Within HISS, a neutral interstitial hydrogen atom (H$_\text{i}$) in tetragonal CaMgIn in I4/mmm (calculated in a cell of 30 atoms) is found to have a density of electronic states g(E) within roughly 0.4 eV on either side of the Fermi level of 0.491 states/eV per atom.
Ta2MoWSe8 in Pm was studied in vdW-DF2, where its density of electronic states g(E) within roughly 0.4 eV on either side of the Fermi level equals 0.386 states/eV per atom.